Relaxed structures from a DFT study of these cases:
- tetrakis(tert-butoxo)hafnium adsorbed on amorphous Si2N2O with 1.7 NH2, 3.4 OH and 3.4 NH per nm²
- the reaction O-H* + Hf(OtBu)4 → O-Hf(OtBu)3* + tBuOH (Hf(OtBu)4 = tetrakis(tert-butoxo)hafnium) on amorphous Si2N2O with 1.7 NH2, 3.4 OH and 3.4 NH per nm²
- the reaction N-H* + Hf(OtBu)4 → N-Hf(OtBu)3* + tBuOH (Hf(OtBu)4 = tetrakis(tert-butoxo)hafnium) on amorphous Si2N2O with 1.7 NH2, 3.4 OH and 3.4 NH per nm²

They can include metastable forms and reference structures, such as a clean host or a free molecule. Learned potentials proposed many of the starting structures, and made any amorphous part.

A slab (C12H50HfN38O21Si35), relaxed in r2SCAN+rVV10 with the first 43 atoms held:
157
Lattice="10.922 0 0 0.0679 10.7905 0 0 0 35" pbc="T T F"
H 0.708 9.594 6
H 10.115 7.177 6.79
N 0.896 10.101 6.853
H 7.608 5.787 6.981
H 4.85 7.588 7.139
H 3.106 3.447 7.18
H 0.412 4.178 7.15
H 6.426 8.573 7.28
H 3.903 5.499 7.486
H 7.761 3.693 7.649
O 9.733 1.228 7.785
H 4.053 0.94 7.923
N 7.094 8.241 7.956
Si 10.594 10.637 7.956
N 2.712 3.195 8.079
Si 4.576 6.609 8.206
Si 7.427 6.565 8.23
Si 10.137 7.73 8.165
N 9.49 9.339 8.226
N 7.232 0.273 8.261
Si 1.631 9.395 8.302
H 3.095 9.39 8.338
N 7.762 3.068 8.436
Si 1.142 3.917 8.402
H 6.286 0.528 8.525
Si 8.35 1.5 8.583
N 0.922 7.84 8.628
Si 3.59 1.934 8.909
Si 7.85 9.495 8.861
N 6.018 6.035 9.082
N 8.939 6.819 9.06
N 0.775 10.541 9.269
N 3.588 7.161 9.469
O 0.424 2.97 9.571
N 1.164 5.246 9.554
Si 1.85 6.815 9.665
O 4.874 2.335 9.835
O 2.588 1.441 10.069
Si 8.107 3.356 10.133
N 8.503 1.684 10.304
N 9.365 4.446 10.44
Si 9.002 6.091 10.548
Si 0.161 4.258 10.594
Si 1.456 0.441 10.606
N 7.652 9.663 10.618
Si 6.165 5.471 10.732
N 6.689 3.832 10.956
Si 3.834 7.183 11.19
Si 7.763 0.544 11.265
Si 5.559 2.576 11.288
O 10.333 6.613 11.289
N 2.103 7.261 11.346
O 2.446 10.042 11.281
N 7.528 6.311 11.398
O 4.805 5.906 11.502
N 0.408 1.039 11.864
N 6.267 1.126 11.989
Si 1.808 8.782 12.075
N 0.135 9.105 12.085
O 4.556 3.402 12.239
O 4.387 8.375 12.153
N 0.418 4.024 12.315
Si 7.955 9.212 12.331
N 8.794 10.73 12.548
Si 10.429 7.634 12.558
Si 10.463 10.613 12.676
Si 0.81 2.415 12.839
Si 8.009 6.415 13.042
N 8.83 7.919 12.991
N 2.431 2.216 13.26
N 6.635 9.342 13.436
Si 5.922 0.193 13.477
Si 3.64 3.384 13.544
Si 10.765 5.062 13.717
N 0.377 6.725 13.695
N 2.309 8.675 13.727
Si 3.984 8.976 13.673
N 8.998 5.155 13.769
N 4.307 10.68 13.762
O 3.152 4.823 14.084
O 10.866 2.159 14.228
N 6.893 6.463 14.315
O 10.752 10.487 14.306
Si 3.234 1.144 14.376
O 6.599 1.034 14.733
Si 6.441 8.105 14.73
N 4.367 2.418 14.764
Si 1.38 7.654 14.777
O 6.755 3.764 14.897
Si 7.745 5.058 14.998
N 4.774 8.212 14.971
Si 0.341 0.917 15.216
N 0.626 4.554 15.164
Si 5.959 2.416 15.325
H 4.242 7.466 15.417
H 10.898 9.183 15.423
N 2.013 0.773 15.518
Si 2.273 4.985 15.485
H 0.321 3.68 15.561
N 2.355 6.667 15.788
O 0.453 8.458 15.859
H 8.192 8.335 16.099
O 7.252 8.536 16.089
H 2.297 0.447 16.436
H 9.542 0.915 16.614
O 10.499 1 16.645
N 8.391 5.108 16.56
O 2.884 4.122 16.684
H 9.269 5.583 16.716
H 2.206 6.907 16.762
N 5.919 2.403 17.063
H 3.007 9.423 17.307
H 7.81 5.128 17.385
H 5.941 1.471 17.463
H 6.614 2.971 17.533
H 5.428 10.012 17.535
O 3.623 1.116 18.132
H 0.321 4.52 18.06
Hf 3.701 3.089 18.164
C 2.807 9.69 18.348
H 1.799 10.108 18.417
C 5.248 10.144 18.605
H 0.094 2.108 18.8
H 4.44 6.657 18.833
H 2.839 8.77 18.938
C 3.844 10.69 18.854
H 5.935 0.027 19.025
H 6.841 6.158 18.968
O 5.108 4.111 19.076
C 0.409 4.83 19.103
H 1.05 5.713 19.15
H 5.382 9.169 19.08
O 2.296 3.406 19.436
H 10.339 5.104 19.471
C 0.141 2.45 19.834
C 4.305 6.243 19.836
C 1.008 3.701 19.941
C 6.728 5.634 19.921
H 3.285 5.867 19.924
H 7.438 4.804 19.965
C 5.302 5.109 20.066
H 10.048 2.653 20.184
C 3.566 0.182 20.339
H 0.557 1.648 20.447
H 2.567 0.586 20.506
H 4.446 7.047 20.563
H 4.294 0.917 20.691
H 6.974 6.339 20.718
H 3.75 10.063 20.932
C 1.147 4.129 21.399
C 5.101 4.476 21.44
H 4.1 4.046 21.505
H 1.761 5.028 21.48
H 5.833 3.681 21.594
H 0.169 4.34 21.836
H 1.621 3.334 21.977
H 5.218 5.214 22.236

A slab (H24N38O18Si35), relaxed in r2SCAN+rVV10 with the first 43 atoms held:
115
Lattice="10.922 0 0 0.0679 10.7905 0 0 0 35" pbc="T T F"
H 0.708 9.594 6
H 10.115 7.177 6.79
N 0.896 10.101 6.853
H 7.609 5.787 6.981
H 4.85 7.588 7.139
H 3.106 3.447 7.18
H 0.412 4.178 7.151
H 6.426 8.573 7.28
H 3.903 5.499 7.486
H 7.761 3.693 7.649
O 9.733 1.228 7.785
H 4.053 0.94 7.923
N 7.094 8.241 7.956
Si 10.594 10.637 7.956
N 2.712 3.195 8.079
Si 4.576 6.609 8.206
Si 7.427 6.565 8.23
Si 10.137 7.73 8.165
N 9.49 9.339 8.226
N 7.232 0.273 8.261
Si 1.631 9.395 8.302
H 3.095 9.39 8.338
N 7.762 3.069 8.436
Si 1.142 3.917 8.402
H 6.286 0.528 8.525
Si 8.35 1.501 8.583
N 0.922 7.84 8.628
Si 3.59 1.934 8.909
Si 7.85 9.495 8.861
N 6.018 6.035 9.082
N 8.939 6.819 9.06
N 0.775 10.541 9.269
N 3.588 7.161 9.469
O 0.424 2.97 9.571
N 1.164 5.246 9.554
Si 1.85 6.815 9.665
O 4.874 2.335 9.835
O 2.588 1.441 10.069
Si 8.107 3.356 10.133
N 8.503 1.684 10.305
N 9.365 4.446 10.44
Si 9.002 6.091 10.548
Si 0.161 4.258 10.594
Si 1.458 0.44 10.608
N 7.652 9.656 10.614
Si 6.161 5.465 10.729
N 6.686 3.828 10.954
Si 3.834 7.177 11.188
Si 7.765 0.535 11.253
Si 5.567 2.564 11.289
O 10.337 6.606 11.29
N 2.103 7.256 11.347
O 2.451 10.035 11.27
N 7.522 6.308 11.388
O 4.795 5.891 11.498
N 0.432 1.041 11.885
N 6.265 1.105 11.963
O 4.39 8.374 12.142
Si 1.806 8.781 12.067
N 0.135 9.107 12.07
O 4.602 3.358 12.306
N 0.42 4.017 12.322
Si 7.958 9.213 12.328
Si 10.424 7.64 12.549
N 8.798 10.73 12.534
Si 10.465 10.613 12.677
Si 0.833 2.416 12.868
Si 7.999 6.416 13.031
N 8.825 7.914 12.972
N 2.451 2.229 13.331
N 6.637 9.342 13.433
Si 5.926 0.188 13.455
Si 3.68 3.374 13.605
Si 10.745 5.072 13.707
N 0.363 6.74 13.701
N 2.308 8.682 13.719
Si 3.985 8.98 13.661
N 8.981 5.154 13.754
N 4.312 10.689 13.761
O 3.175 4.822 14.104
O 10.903 2.145 14.264
N 6.872 6.456 14.292
O 10.725 10.466 14.304
Si 3.244 1.13 14.421
O 6.612 1.039 14.681
Si 6.445 8.104 14.718
Si 1.372 7.673 14.775
N 4.361 2.428 14.894
O 6.735 3.765 14.936
Si 7.715 5.064 14.987
N 4.772 8.211 14.95
Si 0.329 0.872 15.23
N 0.605 4.573 15.153
Si 6.01 2.373 15.395
H 4.245 7.464 15.397
N 2.013 0.676 15.523
H 0.329 3.685 15.543
Si 2.244 5.013 15.464
H 10.779 9.092 15.513
N 2.347 6.68 15.782
O 0.49 8.471 15.897
O 7.338 8.527 16.023
H 2.282 10.747 16.209
H 3.337 3.375 16.435
H 7.738 7.786 16.491
H 9.54 0.87 16.65
N 8.3 5.283 16.569
O 10.498 0.957 16.658
O 2.817 4.147 16.713
H 9.263 5.577 16.67
H 2.209 6.92 16.757
N 6.31 2.176 17.063
H 8.07 4.592 17.267
H 6.244 1.243 17.441
H 5.946 2.845 17.725

A slab (C12H50HfN38O21Si35), relaxed in r2SCAN+rVV10 with the first 43 atoms held:
157
Lattice="10.922 0 0 0.0679 10.7905 0 0 0 35" pbc="T T F"
H 0.708 9.594 6
H 10.115 7.177 6.79
N 0.896 10.101 6.853
H 7.609 5.787 6.981
H 4.85 7.588 7.139
H 3.106 3.447 7.18
H 0.412 4.178 7.151
H 6.426 8.573 7.28
H 3.903 5.499 7.486
H 7.761 3.693 7.649
O 9.733 1.228 7.785
H 4.053 0.94 7.923
N 7.094 8.241 7.956
Si 10.594 10.637 7.956
N 2.712 3.195 8.079
Si 4.576 6.609 8.206
Si 7.427 6.565 8.23
Si 10.137 7.73 8.165
N 9.49 9.339 8.226
N 7.232 0.273 8.261
Si 1.631 9.395 8.302
H 3.095 9.39 8.338
N 7.762 3.069 8.436
Si 1.142 3.917 8.402
H 6.286 0.528 8.525
Si 8.35 1.501 8.583
N 0.922 7.84 8.628
Si 3.59 1.934 8.909
Si 7.85 9.495 8.861
N 6.018 6.035 9.082
N 8.939 6.819 9.06
N 0.775 10.541 9.269
N 3.588 7.161 9.469
O 0.424 2.97 9.571
N 1.164 5.246 9.554
Si 1.85 6.815 9.665
O 4.874 2.335 9.835
O 2.588 1.441 10.069
Si 8.107 3.356 10.133
N 8.503 1.684 10.305
N 9.365 4.446 10.44
Si 9.002 6.091 10.548
Si 0.161 4.258 10.594
Si 1.46 0.438 10.608
N 7.656 9.654 10.606
Si 6.163 5.465 10.729
N 6.686 3.827 10.954
Si 7.765 0.533 11.248
Si 3.832 7.171 11.189
Si 5.568 2.564 11.287
O 10.338 6.601 11.293
N 2.102 7.251 11.349
O 2.452 10.032 11.27
N 7.523 6.306 11.392
O 4.793 5.884 11.497
N 0.436 1.038 11.888
N 6.259 1.098 11.943
O 4.383 8.365 12.148
Si 1.808 8.778 12.066
N 0.136 9.103 12.068
O 4.602 3.349 12.311
N 0.416 4.014 12.329
Si 7.962 9.209 12.312
N 8.801 10.727 12.527
Si 10.422 7.638 12.551
Si 10.467 10.608 12.676
Si 0.835 2.412 12.874
Si 7.994 6.414 13.04
N 8.823 7.913 12.969
N 2.452 2.224 13.343
Si 5.922 0.186 13.432
N 6.629 9.343 13.392
Si 3.687 3.362 13.616
Si 10.734 5.07 13.715
N 0.357 6.739 13.709
N 2.307 8.676 13.721
Si 3.985 8.975 13.665
N 8.972 5.152 13.771
N 4.312 10.681 13.765
O 3.176 4.809 14.115
O 10.909 2.138 14.274
N 6.862 6.476 14.297
O 10.727 10.455 14.302
Si 3.247 1.123 14.432
O 6.613 1.045 14.643
Si 6.461 8.139 14.695
Si 1.372 7.669 14.775
N 4.365 2.417 14.906
O 6.705 3.791 14.896
Si 7.699 5.083 15.011
N 4.778 8.209 14.96
Si 0.33 0.857 15.231
N 0.594 4.572 15.168
H 4.282 7.394 15.316
Si 6.033 2.38 15.375
N 2.014 0.655 15.529
H 0.331 3.669 15.532
Si 2.241 5.004 15.469
H 10.756 9.057 15.549
N 2.351 6.672 15.775
O 0.507 8.467 15.916
O 7.385 8.667 15.927
H 2.277 10.692 16.18
H 3.372 3.398 16.455
H 9.527 0.94 16.624
N 8.283 5.259 16.595
H 9.292 5.423 16.554
O 10.49 0.942 16.658
O 2.813 4.146 16.728
H 2.222 6.914 16.75
H 7.2 8.25 16.789
N 6.393 2.179 17.016
H 6.277 1.276 17.447
H 5.709 9.824 17.465
H 4.121 7.97 17.582
H 6.347 2.928 17.691
H 0.384 6.096 17.872
O 6.634 7.452 18.299
H 10.145 8.265 18.271
Hf 7.626 5.776 18.469
C 5.913 9.735 18.534
C 4.296 7.832 18.65
H 6.943 10.049 18.72
C 0.607 6.008 18.938
H 4.173 6.774 18.892
C 5.706 8.298 18.995
H 1.589 6.45 19.123
H 5.24 10.399 19.08
H 0.655 4.948 19.195
H 3.552 8.411 19.204
O 6.481 4.44 19.281
C 10.347 8.183 19.341
H 5.28 2.023 19.476
O 9.209 6.083 19.473
H 0.358 8.714 19.543
H 3.938 4.115 19.728
C 10.456 6.72 19.754
H 9.545 8.675 19.896
H 6.971 1.97 20.015
C 5.967 2.313 20.272
C 5.949 3.827 20.458
C 5.985 8.179 20.489
C 4.513 4.31 20.635
H 7.016 8.47 20.704
H 4.485 5.382 20.839
H 5.836 7.149 20.824
H 5.317 8.822 21.066
H 5.654 1.815 21.191
C 10.716 6.58 21.248
H 4.035 3.793 21.47
H 7.846 3.876 21.493
H 10.757 5.525 21.526
H 0.741 7.048 21.519
C 6.822 4.221 21.646
H 6.842 5.306 21.768
H 9.916 7.059 21.816
H 6.441 3.781 22.57

A slab (C12H50HfN38O21Si35), relaxed in r2SCAN+rVV10 with the first 43 atoms held:
157
Lattice="10.922 0 0 0.0679 10.7905 0 0 0 35" pbc="T T F"
H 0.708 9.594 6
H 10.115 7.177 6.79
N 0.896 10.101 6.853
H 7.608 5.787 6.981
H 4.85 7.588 7.139
H 3.106 3.447 7.18
H 0.412 4.178 7.15
H 6.426 8.573 7.28
H 3.903 5.499 7.486
H 7.761 3.693 7.649
O 9.733 1.228 7.785
H 4.053 0.94 7.923
N 7.094 8.241 7.956
Si 10.594 10.637 7.956
N 2.712 3.195 8.079
Si 4.576 6.609 8.206
Si 7.427 6.565 8.23
Si 10.137 7.73 8.165
N 9.49 9.339 8.226
N 7.232 0.273 8.261
Si 1.631 9.395 8.302
H 3.095 9.39 8.338
N 7.762 3.068 8.437
Si 1.142 3.917 8.402
H 6.286 0.528 8.525
Si 8.35 1.5 8.583
N 0.922 7.84 8.628
Si 3.59 1.934 8.909
Si 7.85 9.495 8.861
N 6.018 6.035 9.082
N 8.939 6.819 9.06
N 0.775 10.541 9.269
N 3.588 7.161 9.469
O 0.424 2.97 9.571
N 1.164 5.246 9.554
Si 1.85 6.815 9.665
O 4.874 2.335 9.835
O 2.588 1.441 10.069
Si 8.107 3.356 10.133
N 8.503 1.684 10.305
N 9.365 4.446 10.44
Si 9.002 6.091 10.548
Si 0.161 4.258 10.594
Si 1.457 0.44 10.609
N 7.651 9.66 10.614
Si 6.162 5.465 10.728
N 6.686 3.827 10.953
Si 3.831 7.174 11.189
Si 7.766 0.54 11.26
Si 5.566 2.568 11.289
O 10.332 6.614 11.294
N 2.1 7.256 11.347
O 2.445 10.031 11.271
N 7.524 6.307 11.383
O 4.795 5.889 11.495
N 0.432 1.041 11.888
N 6.265 1.111 11.975
Si 1.796 8.778 12.068
N 0.126 9.109 12.087
O 4.39 8.366 12.151
O 4.585 3.363 12.286
N 0.413 4.028 12.322
Si 7.963 9.208 12.318
N 8.795 10.728 12.541
Si 10.417 7.638 12.563
Si 10.464 10.619 12.691
Si 0.83 2.429 12.86
Si 8.001 6.4 13.027
N 8.816 7.91 12.981
N 2.447 2.236 13.33
N 6.635 9.335 13.422
Si 5.91 0.18 13.451
Si 3.683 3.374 13.599
Si 10.729 5.073 13.733
N 0.359 6.74 13.711
N 2.299 8.678 13.719
Si 3.966 8.981 13.658
N 4.297 10.684 13.744
N 8.969 5.166 13.79
O 3.191 4.821 14.106
O 10.888 2.16 14.243
N 6.809 6.443 14.227
O 10.707 10.485 14.326
Si 3.241 1.133 14.412
Si 6.412 8.068 14.645
O 6.587 0.969 14.724
O 6.802 3.694 14.739
Si 1.372 7.665 14.782
N 4.381 2.414 14.868
Si 7.642 5.082 15
N 4.766 8.236 14.964
N 0.624 4.559 15.15
Si 0.326 0.909 15.224
Si 6.043 2.385 15.341
H 4.245 7.495 15.432
N 2.008 0.683 15.516
Si 2.257 5.005 15.465
H 10.805 9.106 15.52
H 0.319 3.712 15.6
N 2.357 6.673 15.774
O 0.523 8.493 15.906
O 7.394 8.324 15.986
H 7.541 9.243 16.24
H 2.265 10.739 16.191
H 3.391 3.4 16.459
H 9.541 1.113 16.647
N 7.914 5.402 16.62
O 10.502 1.07 16.65
O 2.83 4.147 16.719
H 2.242 6.909 16.754
N 6.403 2.368 17.005
H 8.315 4.625 17.137
H 5.3 10.086 17.151
H 3.314 8.658 17.361
H 6.402 3.263 17.476
H 6.034 1.647 17.607
Hf 7.473 6.978 17.986
H 0.132 9.649 18.077
O 5.657 7.667 18.166
C 5.437 10.057 18.236
H 0.236 7.174 18.377
C 3.455 8.553 18.438
O 8.796 8.299 18.499
H 6.499 10.182 18.47
H 4.812 0.094 18.685
H 3.111 7.563 18.746
C 4.931 8.718 18.779
H 2.844 9.303 18.945
H 9.916 10.618 19.026
H 7.937 3.174 19.132
C 10.598 9.766 19.058
H 5.543 4.102 19.267
C 10.778 7.292 19.394
C 9.848 8.502 19.446
O 7.571 5.789 19.49
H 10.236 6.387 19.678
H 0.458 9.986 19.789
C 8.127 3.562 20.135
H 0.701 7.419 20.074
H 9.182 3.836 20.203
C 5.769 4.436 20.282
C 5.139 8.645 20.291
C 7.25 4.779 20.426
H 5.159 5.318 20.481
H 6.202 8.732 20.53
H 4.78 7.687 20.67
C 9.227 8.659 20.83
H 4.6 9.445 20.803
H 7.932 2.761 20.851
H 8.579 9.538 20.851
H 5.48 3.646 20.978
H 8.633 7.779 21.08
H 10 8.786 21.591
C 7.534 5.308 21.828
H 8.591 5.559 21.933
H 6.943 6.207 22.018
H 7.28 4.56 22.582

A slab (C16H60HfN38O22Si35), relaxed in r2SCAN+rVV10 with the first 43 atoms held:
172
Lattice="10.922 0 0 0.0679 10.7905 0 0 0 35" pbc="T T F"
H 0.708 9.594 6
H 10.115 7.177 6.79
N 0.896 10.101 6.853
H 7.608 5.787 6.981
H 4.85 7.588 7.139
H 3.106 3.447 7.18
H 0.412 4.178 7.15
H 6.426 8.573 7.28
H 3.903 5.499 7.486
H 7.761 3.693 7.649
O 9.733 1.228 7.785
H 4.053 0.94 7.923
N 7.094 8.241 7.956
Si 10.594 10.637 7.956
N 2.712 3.195 8.079
Si 4.576 6.609 8.206
Si 7.427 6.565 8.23
Si 10.137 7.73 8.165
N 9.49 9.339 8.226
N 7.232 0.273 8.261
Si 1.631 9.395 8.302
H 3.095 9.39 8.338
N 7.762 3.068 8.436
Si 1.142 3.917 8.402
H 6.286 0.528 8.525
Si 8.35 1.5 8.583
N 0.922 7.84 8.628
Si 3.59 1.934 8.909
Si 7.85 9.495 8.861
N 6.018 6.035 9.082
N 8.939 6.819 9.06
N 0.775 10.541 9.269
N 3.588 7.161 9.469
O 0.424 2.97 9.571
N 1.164 5.246 9.554
Si 1.85 6.815 9.665
O 4.874 2.335 9.835
O 2.588 1.441 10.069
Si 8.107 3.356 10.133
N 8.503 1.684 10.304
N 9.365 4.446 10.44
Si 9.002 6.091 10.548
Si 0.161 4.258 10.594
Si 1.459 0.436 10.607
N 7.664 9.662 10.617
Si 6.164 5.47 10.73
N 6.687 3.831 10.955
Si 3.832 7.177 11.191
Si 7.771 0.54 11.266
Si 5.568 2.565 11.288
O 10.332 6.618 11.29
N 2.101 7.255 11.348
O 2.445 10.035 11.287
N 7.523 6.321 11.387
O 4.797 5.894 11.501
N 0.415 1.036 11.863
N 6.261 1.105 11.972
Si 1.811 8.774 12.083
N 0.14 9.104 12.102
O 4.375 8.371 12.157
O 4.587 3.362 12.289
N 0.428 4.023 12.31
Si 7.956 9.212 12.327
Si 10.428 7.632 12.564
N 8.8 10.728 12.555
Si 10.471 10.616 12.687
Si 0.812 2.414 12.837
Si 8.008 6.423 13.029
N 8.831 7.924 12.994
N 2.434 2.205 13.282
N 6.618 9.329 13.411
Si 5.898 0.171 13.454
Si 3.648 3.36 13.57
N 8.979 5.144 13.719
Si 10.735 5.051 13.703
N 0.366 6.711 13.702
N 2.307 8.649 13.741
Si 3.978 8.965 13.684
N 4.28 10.68 13.772
O 3.144 4.797 14.111
O 10.826 2.167 14.198
N 6.894 6.458 14.302
O 10.785 10.5 14.317
Si 3.206 1.13 14.429
O 6.567 1.006 14.701
O 6.682 3.723 14.685
Si 6.446 8.098 14.72
Si 1.371 7.633 14.789
N 4.324 2.43 14.885
Si 7.682 4.992 14.917
N 4.78 8.195 14.965
Si 0.306 0.959 15.231
N 0.585 4.529 15.155
Si 5.996 2.393 15.333
H 4.259 7.465 15.442
H 10.956 9.213 15.439
Si 2.215 4.959 15.474
N 1.969 0.824 15.579
H 0.258 3.671 15.568
N 2.311 6.62 15.826
O 0.459 8.452 15.868
H 8.236 8.524 15.992
O 7.277 8.566 16.051
H 3.461 3.304 16.172
N 8.174 4.914 16.514
H 2.243 0.957 16.558
O 10.442 1.096 16.641
H 9.485 1.191 16.611
O 2.862 3.961 16.629
H 2.092 6.845 16.792
H 8.913 5.471 16.906
N 6.363 2.375 17.001
H 7.97 4.078 17.044
H 3.08 9.859 17.018
H 5.801 5.854 17.1
H 4.699 10.578 17.055
H 6.29 1.47 17.445
H 10.745 6.049 17.366
H 4.254 6.629 17.5
H 5.923 3.068 17.604
C 3.908 10.138 17.669
H 10.202 3.55 17.814
C 5.269 6.439 17.852
H 5.788 7.394 17.954
H 4.309 9.219 18.101
O 3.11 1.599 18.246
C 10.625 6.221 18.439
H 9.595 6.519 18.65
H 0.351 7.058 18.712
H 1.404 10.489 18.73
C 3.409 0.297 18.785
C 10.142 3.772 18.88
O 4.685 4.383 18.924
O 1.427 4.648 18.871
Hf 2.965 3.458 19
H 7.256 4.998 18.994
H 9.099 3.942 19.154
C 0.096 4.973 19.225
C 5.227 5.681 19.17
H 5.461 0.777 19.297
H 10.495 2.894 19.427
C 2.216 10.555 19.459
C 6.632 5.5 19.731
C 4.553 0.417 19.787
H 3.321 6.507 19.789
H 2.386 9.559 19.876
H 7.087 6.466 19.961
C 4.345 6.43 20.167
H 4.843 10.24 20.241
H 1.839 0.432 20.266
H 4.727 7.44 20.332
H 4.289 1.119 20.573
H 6.608 4.897 20.641
C 10.938 5.254 20.72
O 2.874 3.077 20.893
H 9.925 5.55 21.004
H 0.705 6.056 20.994
H 4.32 5.912 21.127
H 0.289 4.359 21.277
H 5.22 2.339 21.922
H 5.043 4.085 22.105
C 3.178 3.005 22.278
H 3.176 0.83 22.367
C 4.691 3.12 22.469
H 2.725 5.107 22.539
H 1.594 1.582 22.624
C 2.663 1.675 22.826
H 1.408 4.026 23.011
C 2.49 4.153 23.014
H 4.949 3.035 23.526
H 2.816 1.623 23.906
H 2.825 4.189 24.052

A slab (H24N38O18Si35), relaxed in r2SCAN+rVV10 with the first 43 atoms held:
115
Lattice="10.922 0 0 0.0679 10.7905 0 0 0 35" pbc="T T F"
H 0.708 9.594 6
H 10.115 7.177 6.79
N 0.896 10.101 6.853
H 7.608 5.787 6.981
H 4.85 7.588 7.139
H 3.106 3.447 7.18
H 0.412 4.178 7.15
H 6.426 8.573 7.28
H 3.903 5.499 7.486
H 7.761 3.693 7.649
O 9.733 1.228 7.785
H 4.053 0.94 7.923
N 7.094 8.241 7.956
Si 10.594 10.637 7.956
N 2.712 3.195 8.079
Si 4.576 6.609 8.206
Si 7.427 6.565 8.23
Si 10.137 7.73 8.165
N 9.49 9.339 8.226
N 7.232 0.273 8.261
Si 1.631 9.395 8.302
H 3.095 9.39 8.338
N 7.762 3.068 8.436
Si 1.142 3.917 8.402
H 6.286 0.528 8.525
Si 8.35 1.5 8.583
N 0.922 7.84 8.628
Si 3.59 1.934 8.909
Si 7.85 9.495 8.861
N 6.018 6.035 9.082
N 8.939 6.819 9.06
N 0.775 10.541 9.269
N 3.588 7.161 9.469
O 0.424 2.97 9.571
N 1.164 5.246 9.554
Si 1.85 6.815 9.665
O 4.874 2.335 9.835
O 2.588 1.441 10.069
Si 8.107 3.356 10.133
N 8.503 1.684 10.304
N 9.365 4.446 10.44
Si 9.002 6.091 10.548
Si 0.161 4.258 10.594
Si 1.459 0.438 10.608
N 7.656 9.655 10.61
Si 6.165 5.468 10.731
N 6.687 3.829 10.954
Si 3.833 7.173 11.189
Si 7.766 0.535 11.254
Si 5.567 2.565 11.289
O 10.336 6.614 11.285
N 2.102 7.256 11.347
O 2.452 10.035 11.271
N 7.525 6.313 11.397
O 4.796 5.889 11.498
N 0.431 1.039 11.884
N 6.263 1.104 11.96
O 4.386 8.367 12.147
Si 1.812 8.781 12.071
N 0.141 9.109 12.085
O 4.595 3.358 12.298
N 0.423 4.019 12.317
Si 7.958 9.206 12.319
N 8.797 10.726 12.535
Si 10.431 7.636 12.552
Si 10.464 10.614 12.681
Si 0.832 2.419 12.86
Si 8.01 6.418 13.042
N 8.834 7.92 12.985
N 2.448 2.225 13.324
Si 5.921 0.175 13.446
N 6.628 9.328 13.409
Si 3.677 3.37 13.601
Si 10.745 5.064 13.71
N 0.371 6.729 13.695
N 2.312 8.673 13.723
Si 3.988 8.971 13.667
N 8.985 5.152 13.753
N 4.307 10.68 13.756
O 3.178 4.818 14.106
O 10.891 2.156 14.25
N 6.904 6.471 14.323
O 10.715 10.484 14.317
Si 3.241 1.125 14.413
O 6.604 1.014 14.682
Si 6.444 8.112 14.726
O 6.723 3.739 14.805
Si 1.375 7.66 14.773
N 4.358 2.417 14.884
Si 7.705 5.031 14.98
N 4.775 8.211 14.965
N 0.614 4.562 15.147
Si 0.326 0.903 15.229
Si 6.015 2.375 15.353
H 4.252 7.462 15.412
H 10.882 9.18 15.42
N 2.007 0.683 15.518
Si 2.247 5.003 15.468
H 0.301 3.714 15.591
N 2.343 6.672 15.788
O 0.471 8.481 15.861
H 8.204 8.457 16.064
O 7.253 8.587 16.067
H 2.272 10.764 16.215
H 3.342 3.367 16.438
N 8.205 5.053 16.588
H 9.539 1.006 16.651
O 10.501 1.007 16.66
O 2.822 4.139 16.717
H 2.218 6.916 16.764
H 8.983 5.611 16.9
N 6.356 2.255 17.024
H 8.073 4.226 17.151
H 6.281 1.338 17.441
H 5.977 2.948 17.653
